Computed values

a-As2Se3, one NH3 molecule, at the transition state in the bottleneck of one simulation cell, centered 2.27 Å from the nearest atom of the unperturbed glass, shortest contact H···Se 2.64 Å by r2SCAN+rVV10 (remark: a learned potential made the glass; a lower path may be missing) -> guest harm. vib. freq. (7th highest, glass fixed) 430 cm-1, guest harm. vib. freq. (8th highest, glass fixed) 300 cm-1, guest harm. vib. freq. (9th highest, glass fixed) 210 cm-1, guest harm. vib. freq. (10th highest, glass fixed) 120 cm-1, guest harm. vib. freq. (11th highest, glass fixed) 120 cm-1
amorphous Na2Si2O5, one triplet O2 molecule, at one cell's bottleneck, in a ring of 2 Na, 5 Si and 7 O atoms, centred 2.02 Å from the nearest atom of the undisturbed glass, closest contact O to O 2.37 Å, at the transition state by r2SCAN+rVV10 (remark: a learned potential made the glass; bonds of the glass change; the search can miss sites where the gas takes an electron or reacts; a lower path may be missing) -> highest harmonic eigenfrequency of the guest with the glass immobilised 1500 cm-1, harmonic vibrational frequency of the guest's 2nd highest mode with the glass atoms frozen 340 cm-1, harmonic wavenumber ν̃ of the 3rd highest guest mode in a rigid glass matrix 310 cm-1, guest harm. vib. freq. (4th highest, glass fixed) 220 cm-1, guest harm. vib. freq. (5th highest, glass fixed) 200 cm-1
a-TiSi2O6, one CH4 molecule, at one cell's bottleneck, in a ring of 3 Ti, 4 Si and 7 O atoms, centred 2.17 Å from the nearest atom of the undisturbed glass, closest contact H to O 2.09 Å, at the transition state by r2SCAN+rVV10 (remark: a learned potential made the glass) -> guest harm. vib. freq. (13th highest, glass fixed) 330 cm-1, guest harm. vib. freq. (14th highest, glass fixed) 270 cm-1
amorphous In2O3, one H2O molecule, at one cell's lowest site, centred 1 Å from the nearest atom of the undisturbed glass, closest contact H to O 1.32 Å, at rest by r2SCAN+rVV10 (remark: a learned potential made the glass; bonds of the glass change; for the intact gas, which may also react with the glass) -> guest harm. vib. freq. (7th highest, glass fixed) 540 cm-1, guest harm. vib. freq. (8th highest, glass fixed) 410 cm-1, guest harm. vib. freq. (9th highest, glass fixed) 210 cm-1
amorphous GeSe2, one Ne atom, at one cell's bottleneck, centred 2.06 Å from the nearest atom of the undisturbed glass, closest contact Ne to Se 2.75 Å, at the transition state by r2SCAN+rVV10 (remark: a learned potential made the glass; the top is approximate, as no saddle converged) -> highest harmonic eigenfrequency of the guest with the glass immobilised 200 cm-1, harmonic vibrational frequency of the guest's 2nd highest mode with the glass atoms frozen 110 cm-1
amorphous LaAlO3, one H2O molecule, at one cell's lowest site, centred 2.27 Å from the nearest atom of the undisturbed glass, closest contact H to O 1.53 Å, at rest by r2SCAN+rVV10 (remark: a learned potential made the glass; for the intact gas, which may also react with the glass) -> highest harmonic eigenfrequency of the guest with the glass immobilised 2970 cm-1, harmonic vibrational frequency of the guest's 2nd highest mode with the glass atoms frozen 2740 cm-1, harmonic wavenumber ν̃ of the 3rd highest guest mode in a rigid glass matrix 1630 cm-1, guest harm. vib. freq. (4th highest, glass fixed) 1030 cm-1, guest harm. vib. freq. (5th highest, glass fixed) 980 cm-1, guest harm. vib. freq. (6th highest, glass fixed) 820 cm-1
a-Y2Si2O7, one H2O molecule, at the transition state in the bottleneck of one simulation cell, centered 1.81 Å from the nearest atom of the unperturbed glass, shortest contact H···O 1.35 Å by r2SCAN+rVV10 (remark: a learned potential made the glass; bonds of the glass change; for the intact gas, which may also react with the glass; the gas reacts beyond the saddle; a lower path may be missing) -> guest harm. vib. freq. (7th highest, glass fixed) 540 cm-1, guest harm. vib. freq. (8th highest, glass fixed) 500 cm-1
amorphous InGaZnO4, one Kr atom, at one cell's lowest site, centred 1.67 Å from the nearest atom of the undisturbed glass, closest contact Kr to O 2.75 Å, at rest by r2SCAN+rVV10 (remark: a learned potential made the glass; bonds of the glass change; the energy may include a settling of the glass) -> highest harmonic eigenfrequency of the guest with the glass immobilised 170 cm-1, harmonic vibrational frequency of the guest's 2nd highest mode with the glass atoms frozen 150 cm-1, harmonic wavenumber ν̃ of the 3rd highest guest mode in a rigid glass matrix 110 cm-1
a-Ga2O3, one Ne atom, at rest in the lowest-energy site of one cell, centered 2.28 Å from the nearest atom of the pristine glass, shortest contact Ne–O 2.46 Å by r2SCAN+rVV10 (remark: a learned potential made the glass; bonds of the glass change) -> highest harmonic eigenfrequency of the guest with the glass immobilised 240 cm-1, harmonic vibrational frequency of the guest's 2nd highest mode with the glass atoms frozen 190 cm-1, harmonic wavenumber ν̃ of the 3rd highest guest mode in a rigid glass matrix 100 cm-1
a-Al2O3, one triplet O2 molecule, at rest in the lowest-energy site of one cell, centered 1.65 Å from the nearest atom of the pristine glass, shortest contact O–Al 2.55 Å by r2SCAN+rVV10 (remark: a learned potential made the glass; bonds of the glass change; the search can miss sites where the gas takes an electron or reacts) -> highest harmonic eigenfrequency of the guest with the glass immobilised 1570 cm-1, harmonic vibrational frequency of the guest's 2nd highest mode with the glass atoms frozen 220 cm-1, harmonic wavenumber ν̃ of the 3rd highest guest mode in a rigid glass matrix 210 cm-1, guest harm. vib. freq. (4th highest, glass fixed) 180 cm-1, guest harm. vib. freq. (5th highest, glass fixed) 170 cm-1, guest harm. vib. freq. (6th highest, glass fixed) 100 cm-1
a-Si:H supercell of composition H12Si108 (hydrogen atomic fraction 10%), one NH3 molecule, at one cell's bottleneck, in a ring of 16 Si atoms, centred 0.81 Å from the nearest atom of the undisturbed glass, closest contact H to H 1.64 Å, at the transition state by r2SCAN+rVV10 (remark: a learned potential made the glass; for the intact gas, which may also react with the glass) -> highest harmonic eigenfrequency of the guest with the glass immobilised 3440 cm-1, harmonic vibrational frequency of the guest's 2nd highest mode with the glass atoms frozen 3370 cm-1, harmonic wavenumber ν̃ of the 3rd highest guest mode in a rigid glass matrix 3260 cm-1, guest harm. vib. freq. (4th highest, glass fixed) 1600 cm-1, guest harm. vib. freq. (5th highest, glass fixed) 1560 cm-1, guest harm. vib. freq. (6th highest, glass fixed) 1300 cm-1
a-GeO2, one NH3 molecule, at rest in the lowest-energy site of one cell, centered 2.35 Å from the nearest atom of the pristine glass, shortest contact N–Ge 2.09 Å by r2SCAN+rVV10 (remark: a learned potential made the glass) -> guest harm. vib. freq. (7th highest, glass fixed) 770 cm-1, guest harm. vib. freq. (8th highest, glass fixed) 750 cm-1, guest harm. vib. freq. (9th highest, glass fixed) 380 cm-1, guest harm. vib. freq. (10th highest, glass fixed) 230 cm-1, guest harm. vib. freq. (11th highest, glass fixed) 210 cm-1, guest harm. vib. freq. (12th highest, glass fixed) 150 cm-1